Ba1 K1 O4 P1 (Pnma), temperature: 300 / HSE06 / lattice thermal conductivity (LTC) along the highest-LTC direction, HSE06-BTE, 300 K 0.89 W/m·K / average isotopically pure lattice thermal conductivity at room temperature (BTE, HSE06) 0.84 W/m·K / fractional four-phonon scattering rate Γ<sub>4</sub>/Γ<sub>tot</sub> of heat-carrying phonons at room temperature from the HSE06 Boltzmann transport equation (BTE) 27.0 % / mean free path above which phonons carry half of the heat at room temperature (Boltzmann transport, HSE06) 3.9 nm / a-axis lattice thermal conductivity at room temperature (BTE, HSE06) 0.87 W/m·K / HSE06 phonon thermal conductivity in the b direction at room temperature from Boltzmann transport theory 0.89 W/m·K